Simulation summary

* Ta2Nb3P5 (R-3m): DFT (PBE) energy of formation -0.6 eV/atom